[r²SCAN+rVV10] m-Hf0.5Zr0.5O2 (space group P21/c) with substitutional La at 12.5% and Ti at 6.25% of cation sites plus charge-compensating vacancies at 3.12% of O sites, stress-free, one quasi-random Hf13Zr13La4Ti2O62 cell (remark: not checked against measurements): energy difference from the polar Pca2_1 phase, E − E(Pca2_1) = -1.6 meV per formula unit
[r²SCAN] amorphous In-Ga-Zn oxide (In:Ga:Zn = 1:3:6), In atom (bonded to 5 O at 2.11 to 2.24 Å), defect-free, quenched sample 3 (remark: such values missed their lab check, which had only other elements; a learned potential made the glass; the sign means little, as η is near 1): ¹¹⁵In C_Q = -164 MHz, quadrupole asymmetry parameter η = 0.90
[PBEsol + Boltzmann transport with a constant relaxation time] LuCoGe2 (Cmcm), r2SCAN structure, axes a < c < b (remark: the same calculation in r2SCAN missed its lab check on Hall coefficients for a constant mean free path; so anisotropic that a polycrystal's value can lie far from the mean): weak-field ordinary Hall coefficient at 295 K with the magnetic field along the a axis = 2.42 ×10⁻¹⁰ m³/C, ordinary Hall coefficient R_0 at 295 K in a weak field parallel to b (negative for electron-like carriers) = 0.190 ×10⁻¹⁰ m³/C, ordinary part of the weak-field Hall coefficient at 295 K for H//c (R_H < 0 if electron-like) = 1.33 ×10⁻¹⁰ m³/C, direction-averaged ordinary low-field Hall coefficient R_H at 295 K (negative for electrons) = 1.31 ×10⁻¹⁰ m³/C
[DD-PBE0 on HSE06 geometries] sapphire (Al2O3), V_Al–N_O complex, charge -3, spin 1/2, about C1 symmetry, nucleus: N with 3 Al at 1.82 to 1.89 Å, part of the defect and with the most spin: ¹⁴N isotropic hyperfine coupling constant = 24.3 MHz, nitrogen-14 anisotropic hyperfine parameter (A∥ − a)/2 = 40.2 MHz, C_Q(¹⁴N) = 6.19 MHz, net unpaired spin inside the atomic Voronoi polyhedron = 0.881 electrons